First-principles data

## InAl4As4Sb [R3m]
DFT (LDA) results
transverse speed of sound in a polycrystal: 2.892 km/s
elastic Debye temperature: 329.8 K

## BaSr2Mg [P4/mmm]
hybrid DFT (HSE06) results
density of states within about 0.2 eV of the Fermi level: 1.047 states/eV per atom
mean Fermi velocity: 3.087 10⁵ m/s
shear modulus (Hill average): 7.51 GPa
Young's modulus (Hill average): 18.79 GPa
elastic constant C11: 23.19 GPa
elastic constant C12: 3.29 GPa